Formula & Symmetry & Case & Method & Result & experimental value \\
\hline
MnCo$_3$Ga$_2$ & P4/nmm & - & r2SCAN meta-GGA & mass per unit volume 8.86 g/cm3; energy above the lowest-energy combination of other phases 0 meV atom⁻¹; E$_{coh}$ per atom 4.07 eV atom⁻¹; N(E$_F$) 0.41 per eV per atom & - \\
Sr$_3$B$_2$S$_6$ & C2/c & - & r2SCAN meta-GGA & mass per unit volume 3.07 g/cm3; energy above the lowest-energy combination of other phases -17 meV atom⁻¹; E$_{coh}$ per atom 4.84 eV atom⁻¹ & - \\
TiTaSi & I4/mmm & - & r2SCAN meta-GGA & mass per unit volume 9.13 g/cm3; energy above the lowest-energy combination of other phases 76 meV atom⁻¹; E$_{coh}$ per atom 6.37 eV atom⁻¹; N(E$_F$) 0.40 per eV per atom & - \\
TiP & Fm-3m & without spin polarization & r2SCAN meta-GGA & mass per unit volume 4.23 g/cm3; E$_{coh}$ per atom 5.25 eV atom⁻¹; N(E$_F$) 0.635 per eV per atom & TiP (P63/mmc): density = 4.27 g/cm³ (X-ray) \\